Within DFT (PBEsol), the band of the Hf-O stretch of O bonded to Hf and Mo (mixed with the skeletal bend at Mo bonded to five O; the lower in wavenumber of 2 such; 3 modes per cell) at the reacting site after the step O-MoO2Cl* + H2O → O-MoO2(OH)* + HCl (earlier: MoO2Cl2 binds at O-H and loses Cl as HCl) on hydroxylated (-111) face of monoclinic-phase HfO<sub>2</sub> with singly coordinated OH at 2.3 nm⁻² and bridging OH at 2.3 nm⁻² (in-plane cell area of 1.3 nm²) (remark: not checked against measurements; the product may have lower forms; less sure, as it couples to atoms that were held) is found to have an integrated IR absorption intensity per cell, polarised along the surface normal of 5.5 km/mol.

atomically adsorbed chlorine on Ni-covered NiSi<sub>2</sub>(111) (Si-terminated, initial Ni coverage 15.6 per nm²) (in-plane cell area 1.15 nm²) was studied in rev-vdW-DF2, where its d<sub>min</sub>(Cl–Ni), adsorbate Cl to surface Ni equals 2.34 Å.

Within r2SCAN-D4//ωB97X-D3(BJ), an intermediate species in the gas-phase formation of Ga(SiHClCH<sub>3</sub>)(CH<sub>3</sub>)<sub>2</sub> from Ga(CH<sub>3</sub>)<sub>3</sub> and SiHCl via insertion (singlet, whose only reacting bonds are the old Ga-C and the new Si-C, off the path) (remark: not checked against measurements) is found to have a H(298 K) − ΣH(free reactants, 298 K) of -87.7 kJ/mol.

Within harmonic transition-state theory on rev-vdW-DF2, Al–N(CH<sub>3</sub>)<sub>2</sub> bond scission in surface-bound Al(N(CH<sub>3</sub>)<sub>2</sub>)3, yielding Al(N(CH<sub>3</sub>)<sub>2</sub>)2* and N(CH<sub>3</sub>)<sub>2</sub>*, on Al/Ni-terminated NiAl(110) with a coadsorbed PF<sub>3</sub> layer of 3.7 per nm² (in-plane cell area 1.64 nm²) (remark: this method missed its lab check on clean surfaces' barriers; may be too fast, as any rise to the separated fragments isn't counted) is found to have a decadic logarithm of the reactive sticking coefficient at 300 °C in the absence of blocking by the layer of -5.1.